Calculated properties

Formula	Space group	Theory	Result
TiTaCAs	P6$_{3}$mc	DFT (r2SCAN)	free-carrier plasma frequency 2.70 eV; Fermi velocity v$_{F}$ (rms) 4.42 ×10⁵ m/s; ρλ 34.9 ×10⁻¹⁶ Ω m²; lowest free-carrier plasma energy 2.62 eV; maximum plasma energy ħω_p 2.85 eV; ρλ product along the best axis 34.7 ×10⁻¹⁶ Ω m²
AcNpO$_{4}$	C2/c	r2SCAN+U	computed E$_{g}$ (direct) 1.57 eV; computed band gap including spin-orbit coupling 1.37 eV